DFT results

RPBE ΔSCF on r2SCAN+rVV10 geometries gives a surface Ru atom (bonded to H, 6 Al and 4 Ru; level with the adsorbate-free surface's top heavy atom) beside reacted SiHCl3 (split into Cl2Si (on Ru), H (on Ru) and Cl (on Al and Ru)) on RuAl(110) (clean surface) (coverage 1.00 per nm²) (remark: its lab check passed, but had no case like this; other products may be lower) a Ru 3d5/2 CLS relative to the substrate component of -0.07 eV. LAK on r2SCAN geometries gives a Ga atom (neighbours O at 1.84, 1.86, 1.86 and 1.87 Å; nearest metal Ga at 3.06 Å; 4.41 Å from the defect) at an O vacancy (charge +1; the missing O was bonded to 1 In and 2 Ga; nearest metals In at 1.6 Å, Ga at 2.6 Å, Ga at 3.1 Å, Zn at 3.3 Å and Ga at 3.4 Å) in amorphous In-Ga-Zn oxide (In:Ga:Zn = 1:4:1) (remark: not checked against measurements; a learned potential made the glass; the isotropic part lacks core polarization; this form is never the stable one in HSE06) an isotropic component of the ⁶⁹Ga hyperfine coupling tensor of 41.5 MHz, a smallest-magnitude ⁶⁹Ga A-tensor principal value of 39.9 MHz, a principal ⁶⁹Ga HFCC (middle in magnitude) of 40.1 MHz and a largest-magnitude principal value of the ⁶⁹Ga hyperfine tensor of 44.3 MHz. r2SCAN+rVV10 gives one N2 molecule in glassy HfO$_{2}$ (at one cell's bottleneck, centred 1.59 Å from the nearest atom of the undisturbed glass, closest contact N to Hf 2.22 Å, at the transition state) (remark: a learned potential made the glass; bonds of the glass change; for the intact gas, which may also react with the glass; the gas only turns or shifts at the saddle; a lower path may be missing) a q$_{Bader}$(molecule) of -0.16 e, a molecular bond distance d$_{mol}$ of 1.109 angstrom, a displacement of the most displaced atom of the amorphous host of 1.49 angstrom and a strain energy of the glass network of 3.17 eV. PBE0-D3(BJ)/SMD//B3LYP-D4 predicts that the aqueous cleavage of the Ge-Si bond of GeF3-SiH3 (a cluster model of SiGe) by OH⁻ (3 further explicit waters, etchant at 1 mol/L, associative path) (remark: this method missed its lab check; no saddle was found, so a constrained structure stands in for it; in ωB97M-V/SMD it lies below a neighboring minimum, so is no barrier from that side) has a free energy of TS1 (Ge–O formation with H transfer) relative to the isolated reactants at 25 °C of 33.8 kJ mol⁻¹. optB88-vdW//rev-vdW-DF2 gives *CH$_{2}$CHCH + *O → *CH$_{2}$CCH + *OH on Cu(111) (remark: the same calculation in rev-vdW-DF2 missed its lab check) a reaction barrier referenced to the separately adsorbed reactants of 1.09 eV. scalar-relativistic r2SCAN predicts that a pair of neutral Be and Cd atoms in vacuum (lowest electronic state found, spin-unrestricted) has a ⟨S²⟩ at 0.4 Å of 2.03, a ⟨S²⟩ at 0.45 Å of 2.02, a ⟨S²⟩ at 0.5 Å of 2.02, a ⟨S²⟩ at 0.6 Å of 2.03, a ⟨S²⟩ at 0.7 Å of 2.02 and a ⟨S²⟩ at 0.8 Å of 2.01. HSE predicts that vanadium incorporated on the Ga sublattice in monoclinic InGaZnO$_{4}$ [P2/m] (with its cations ordered, in its lowest form at each charge) (remark: the supercell may bias an open shell's anisotropy; not checked against measurements) has an algebraically smallest eigenvalue of P$_{ij}$, the elastic dipole tensor, in the +1 charge state with E$_{F}$ at the valence-band edge (positive if the crystal expands) of -1.3 eV, a middle principal elastic dipole moment at charge +1, Fermi level at VBM (sign convention: positive expands the crystal) of 0.7 eV and a maximum eigenvalue of the elastic dipole tensor P$_{ij}$ for q = +1 and E$_{F}$ = E$_{VBM}$ (positive = expansive) of 5.7 eV. RPBE//rev-vdW-DF2 predicts that the reaction Ru(C6H6)(chd)* → Ru(C6H6)* + chd* on Ru(0001) precovered with 7.5 NH per nm² (1.59 nm² cell, chd: 1,3-cyclohexadiene) (remark: DFT didn't follow the whole path; the reactant is unbound in this method, so this means little) has a forward activation barrier from the adsorbed reactant of 2.79 eV. r2SCAN+rVV10 predicts that Hf$_{0.5}$Zr$_{0.5}$O$_{2}$:La (Pca2₁, 6.25% cation-site substitution, 1.56% of O sites vacant for charge balance) (clamped to the polar phase's (111) plane at -3% biaxial strain, in its own lowest orientation, one quasi-random Hf15Zr15La2O63 cell) has an effective CN of O of 3.3 and a d$_{mean}$(O), bond length of 2.120 angstrom. RPBE on r2SCAN geometries predicts that Ti on Ir's site in Ir [Fm-3m] (remark: not checked against measurements) has an E$_{sol}$(Ti) vs. bulk Ti of -2.73 eV. HSE06 on r2SCAN+rVV10 geometries predicts that tetragonal (P42/nmc) ZrO2 (clamped to the polar phase's (111) plane at -1% biaxial strain, in its own lowest orientation) (remark: not checked against measurements) has an energy of the highest filled state with respect to the polar Pca2_1 film's, with the anions as the alignment reference of -0.16 eV and a CBO with respect to the polar Pca21 film, aligned at the anions of -0.01 eV. r2SCAN+rVV10 predicts that tetragonal (P42/nmc) HfO$_{2}$:Mg with Mg at a cation-site fraction of 3.12% and compensating V_O at an O-site fraction of 1.56% (clamped to the polar phase's (001) plane at +1% biaxial strain, in its own lowest orientation, one quasi-random Hf31MgO63 cell) (remark: the tetragonal cell is distorted, and is tetragonal only on average) has a volume per cation site of 33.63 Å3 and a mean biaxial stress (tension positive) of 3.8 GPa. binary-encounter-Bethe (BEB) theory on Hartree-Fock orbitals with an ωB97M-V threshold predicts that gaseous Ru(acac)2 (name: bis(acetylacetonato)ruthenium) (remark: not checked against measurements; Hartree-Fock's electronic state may differ from DFT's) has a peak value of the total electron ionisation cross-section Q$_{ion}$ of 32.8 Å² and an energy of the electron-impact ionisation cross-section maximum of 83 eV. r²SCAN predicts that PtAl [P213] has a DOS_bulk(E$_{F}$) of 0.136 states/(eV atom). r²SCAN gives polar orthorhombic (Pca21) HfO2 with Gd on 6.25% of the cation sites and compensating vacancies on 1.56% of the O sites ((001) film at -1% biaxial strain, one quasi-random Hf30Gd2O63 cell, single domain, axis 1 the long one and 3 along the polarization as counted from fluorite) (remark: not checked against measurements) a stiffness coefficient C11 of 404 GPa, a stiffness coefficient C22 of 399 GPa, a stiffness coefficient C33 of 406 GPa, a stiffness coefficient C23 of 137 GPa, a stiffness coefficient C13 of 125 GPa and a stiffness coefficient C12 of 167 GPa. HISS predicts that a stack of SiO2 on the polar faces of 4H-SiC (model 2) (interface 1, the Si face, (0001), of 4H-SiC against SiO2) (remark: one small model of the interface; the same calculation in HSE06 missed its lab check) has a valence band offset (VBM of 4H-SiC less that of amorphous SiO2) of 2.60 eV and a conduction band offset (CBM of amorphous SiO2 less that of 4H-SiC) of 2.27 eV. r2SCAN+rVV10 predicts that HCHO adsorbed on the clean Si-Co-Si-terminated CoSi$_{2}$(111) surface (coverage 0.91 per nm², intact) has a net Bader charge of the adsorbate of -1.34 e and a ΔΦ of -0.41 eV. scalar-relativistic r2SCAN gives an isolated pair of neutral Tc and Cd atoms (lowest electronic state found, relative to the separate atoms) (remark: not checked against measurements) an energy relative to the separated atoms at R = 0.35 Å of 8224.8 eV, an energy relative to the separated atoms at R = 0.4 Å of 5637.5 eV, an energy relative to the separated atoms at R = 0.45 Å of 4019.5 eV, an energy relative to the separated atoms at R = 0.5 Å of 2969.1 eV, an energy relative to the separated atoms at R = 0.6 Å of 1702.4 eV and an energy relative to the separated atoms at R = 0.7 Å of 990.9 eV. transition-state theory on optB88-vdW//r2SCAN+rVV10 (no better than guessing on published processes) gives the initial uptake of HfCl4 with no inhibitor on pair of bare Cu(100) and, as its reference, amorphous SiO$_{2}$ with 4.1 OH/nm² (precursor at 10 Pa) (remark: r2SCAN+rVV10 missed its lab check on sticking probabilities; first steps on ideal surfaces, not a film's selectivity; one patch of a glass that a learned potential made; the limits are for a further step that takes 1 s or no time; the slab has a lower form; this approach missed its lab check on selectivity; uptake on Cu(100) may be too high) a minimum log10 ratio of the uptake rate on Cu(100) to that on SiO$_{2}$ at 150 °C of -5.9, a minimum log10 ratio of the uptake rate on Cu(100) to that on SiO$_{2}$ at 250 °C of -7.8, a minimum log10 ratio of the uptake rate on Cu(100) to that on SiO$_{2}$ at 350 °C of -9.0, an upper bound on log10 of the uptake-rate ratio, Cu(100) to SiO$_{2}$, at 150 °C of 0.0, an upper bound on log10 of the uptake-rate ratio, Cu(100) to SiO$_{2}$, at 250 °C of 0.0 and an upper bound on log10 of the uptake-rate ratio, Cu(100) to SiO$_{2}$, at 350 °C of 0.1. BEEF-vdW on rescaled rev-vdW-DF2 geometries predicts that a single Pt-for-Al substitution 2.2 Å under the mixed Al–Rh termination of RhAl(110) (remark: the same calculation in rev-vdW-DF2 missed its lab check on pure metals) has a reaction energy ΔE for host + Pt(s) → Pt-substituted host + Al(s) of 2.63 eV and an impurity segregation energy, E(this site) − E(same site type 4.3 Å deep) of 0.00 eV. LAK on r2SCAN geometries gives an O atom (bonded to 1 In and 2 Ga; 3.75 Å from the defect) at an O vacancy holding two H (charge +2; as one H on metal and a hydroxyl; the missing O was bonded to 2 In and 1 Ga; nearest metals Ga at 1.9 Å, In at 2.3 Å, In at 2.3 Å, Ga at 3.6 Å and In at 3.7 Å) in amorphous In-Ga oxide (In:Ga = 1:1) (remark: such values missed their lab check; a learned potential made the glass) a ¹⁷O QCC (C_Q) of 4.76 MHz. ωB97M-V//ωB97X-D3(BJ) predicts that NH$_{2}$⁺ formation by elimination of neutral TeCl from gas-phase TeCl(NH$_{2}$)⁺ (remark: not checked against measurements) has a dissociation energy at 0 K of 5.08 eV. r2SCAN with a full core hole predicts that an O atom (neighbours Zn at 2.01 Å (which has 4 O), In at 2.15 Å (5 O), In at 2.16 Å (6 O), Zn at 2.18 Å (5 O)) in a-In–Ga–Zn–O with cation ratio In:Ga:Zn = 1:1:4 (defect-free, quenched sample 2, 1 eV broadening, energy scale calibrated to ZnO's measured peak) (remark: not checked against measurements; a learned potential made the glass) has a cross section at the 1st of 4 maxima in the O K-edge NEXAFS spectrum of 0.85 Mb, an oxygen K-edge photoabsorption cross section at peak 2 of 4 of 0.77 Mb, a maximum cross-section of the 3rd of 4 peaks in the O K-edge absorption spectrum of 0.63 Mb and an oxygen K-edge X-ray absorption cross section at peak 4 of 4 of 0.38 Mb. r²SCAN gives an Al–C defect pair (Al$_\text{Si}$–C$_\text{O}$) in alpha-quartz SiO$_{2}$ (charge +3, atom: O with 1 C at 1.12 Å, part of the defect) a net Bader charge on O in the ground state of -1.03 e and a change in O Bader charge relative to the perfect crystal of 0.59 e. LAK on r2SCAN+rVV10 geometries gives 2H-MoTe$_{2}$ (P63/mmc) substitutionally doped with niobium to 4.1×10²⁰ cm⁻³ (3.12% of the molybdenum sites) (bulk layered crystal, periodic array of neutral dopants, at the undoped r2SCAN+rVV10 lattice, no spin-orbit coupling) (remark: not checked against measurements) an E$_{F}$ depth below E$_{V}$ (undoped host in the RBA, same hole density p) of 0.104 eV and a rigid-band DOS at E$_{F}$ of the host at the same p-type carrier concentration of 7.1e+21 per eV per cm³. r²SCAN gives an In atom (bonded to 6 O; 3.51 Å from the defect) at interstitial H (charge -1; as a hydroxyl; nearest metals Zn at 2.0 Å, In at 2.4 Å, In at 2.7 Å, In at 2.7 Å and In at 3.0 Å) in a-InZnO (In:Zn = 1:1) (remark: such values missed their lab check, which had only other elements; a learned potential made the glass; metals trap two of the electrons, and in HSE06 such forms are almost never as stable as charge +1) a ¹¹⁵In quadrupolar coupling constant C_Q of 187 MHz and a quadrupolar asymmetry parameter η$_{Q}$ of 0.68. B2GP-PLYP-D3(BJ)//ωB97X-D3(BJ) gives the gas-phase dissociative ionization e⁻ + PH(NH2) → P(NH2)⁺ + H + 2 e⁻ (remark: not checked against measurements; a structure keeps a stray imaginary mode) a thermochemical threshold E$_{th}$(0 K) of 10.60 eV. r²SCAN predicts that C on O's site in beta-Ga2O3 [C2/m] (charge 0, on the O site with 3 Ga at 1.84 to 1.94 Å, atom: O with 1 C at 1.62 Å and 3 Ga at 1.97 to 2.19 Å, 1.6 Å from the defect) has a net Bader charge on O in the ground state of -1.15 e and a change in O Bader charge relative to the perfect crystal of 0.15 e. PBEsol on rescaled r2SCAN geometries gives a free-standing wire, 1.66 nm across and running along [110], of cubic NiSi$_{2}$ [Fm$\bar{3}$m] (63 atoms per repeat, as Ni21Si42) (remark: not checked against measurements) an energy ΔE above the bulk crystalline phase (T = 0 K) of 0.308 eV per atom and a surface excess energy based on nominal area at 0 K of 1.56 J m⁻². B2GP-PLYP-D3(BJ)//ωB97X-D3(BJ) predicts that the gas-phase ion-pair formation e⁻ + YH(NHMe)2 → YH(NHMe)⁻ + NHMe⁺ (rearranged) + e⁻ (remark: not checked against measurements) has a thermochemical threshold E$_{th}$(0 K) of 9.12 eV. LAK on r2SCAN geometries predicts that an In atom (neighbours O at 2.07, 2.13, 2.17, 2.17, 2.46 and 2.61 Å; nearest metal In at 3.27 Å; 4.53 Å from the defect) at interstitial H (charge 0; as H on metal; nearest metals Zn at 1.7 Å, Zn at 1.8 Å, Zn at 3.0 Å, In at 3.6 Å and In at 3.7 Å) in a-In–Ga–Zn–O with cation ratio In:Ga:Zn = 3:1:2 (remark: a learned potential made the glass; the structure isn't a minimum in HSE06; the isotropic part lacks core polarization; this form is never the stable one in HSE06) has an isotropic part of the ¹¹⁵In hyperfine tensor of -48.0 MHz, a principal ¹¹⁵In hyperfine coupling constant of least magnitude of -46.8 MHz, an A$_{mid}$(¹¹⁵In) (hyperfine principal value of intermediate magnitude) of -48.0 MHz and a principal value of A(¹¹⁵In) with the largest magnitude of -49.2 MHz. r²SCAN predicts that an H atom (of a hydroxyl; nearest O at 0.977 and 1.90 Å; its O has In at 2.21 Å (which has 6 O), In at 2.25 Å (5 O)) at interstitial H (charge +1; as a hydroxyl; nearest metals Ga at 2.4 Å, In at 2.6 Å, In at 2.7 Å, In at 2.9 Å and In at 3.0 Å) in amorphous In-Ga-Zn oxide (In:Ga:Zn = 1:2:1) (remark: such values missed their lab check, which had only other elements; a learned potential made the glass) has a quadrupolar coupling C_Q(²H) of 0.254 MHz and a quadrupolar asymmetry parameter η$_{Q}$ of 0.07.